Q: What does r2SCAN+rVV10 give for the reaction O-[C4H12NSi]* + HfCp2Me2 → O-Hf(C5H5)2Me* + [C4H12NSi]Me (HfCp2Me2 = bis(cyclopentadienyl)dimethylhafnium) at a full inhibitor layer of bis(dimethylamino)dimethylsilane (bound by SiMe2(NMe2)2 + H* → SiC4H12N* + C2H7N; 2.1 per nm²), less one molecule per cell, on non-crystalline SiO₂ with 4.1 surface OH groups per square nanometer (1.45 nm² cell) (remark: not checked against measurements; one patch of a glass that a learned potential made; the reference layer relaxed to a lower form; the slab has a lower form)?
A: The reaction energy with the products still adsorbed, referenced to the separated reactants is -0.28 eV and the overall reaction energy, separated reactants to separated products is -0.30 eV.

Task: estimate the harmonic transition-state theory on rev-vdW-DF2 result for the reaction AlH3* → AlH2* + H* on Cu(111) (remark: this method missed its lab check on barriers).
Answer: lg(k_fwd/s⁻¹) at 200 °C 12.9, lg(k_fwd/s⁻¹) at 300 °C 12.9, lg(k_fwd/s⁻¹) at 400 °C 12.9, 300 °C reverse rate constant per site at unit coverages, log10(k/s⁻¹) 12.2 and log10 of the reactive sticking coefficient at 300 °C 0.0

Task: estimate the r2SCAN+rVV10 result for Er-substituted wurtzite GaN (41.7% cation-site substitution) (stress-free, one quasi-random Ga28Er20N48 cell, lowest unconstrained path found for polarization reversal in 48 formula units) (remark: 4f levels left out).
Answer: volume per cation site (TS) 27.54 Å³, c/a (TS) 1.530 and theoretical Eg (at the transition state) 2.01 eV

Task: estimate the optB88-vdW//rev-vdW-DF2 result for SiI2N(C(CH3)(NCH3))(CH3) adsorbed on Si-terminated CoSi2(111) (remark: the same calculation in rev-vdW-DF2 missed its lab check).
Answer: formation energy relative to CH₄(g), NH₃(g), SiH₄(g), HI(g) and H₂(g) 0.12 eV